Calculated properties

Crystal  Space group  Functional  Remark  Formation energy [eV/atom]  lab value
trigonal Ti₃MoRu₂  P3̄m1, #164  MACE-MPA-0 (machine-learned potential)  -  -0.54  -
tetragonal Pt₄Si  P4/nmm, #129  MACE-MPA-0 (machine-learned potential)  -  -0.44  -
rhombohedral Sn₇Si₄C₃  R3m, #160  PET-OMat-S (machine-learned potential)  -  0.48  -
monoclinic Sn₂TaTe₆  C2/m, #12  PET-OMat-S (machine-learned potential)  doubtful: it includes the strain energy of another functional's geometry  -0.18  -
Ca2Ag3Ga  R-3m  hybrid DFT (HSE06)  -  -0.30  -
hexagonal TiV₃C₂N₂  P6̄m2, #187  DFT (r2SCAN)  doubtful  -0.88  -
pyrite-type PtO₂  -  DFT (r2SCAN)  -  -0.59  PtO2 (phase not stated): formation enthalpy -133.3 kJ/mol
tetragonal Pd₅CuCd₄  P4/mmm, #123  DFT (r2SCAN)  -  -0.38  -
orthorhombic Ta₅WMo₆  Immm, #71  SevenNet-l3i5 (machine-learned potential)  -  -0.21  -
orthorhombic Ti₃Co₂RuSi₃  Amm2, #38  MS0  doubtful: it includes the strain energy of another functional's geometry  -0.72  -
tetragonal CsNaTlPO₄  I4̄, #82  hybrid DFT (HSE06)  -  -1.99  -
BeHg2Te3  Cmc21  DFT (r2SCAN)  -  -0.27  -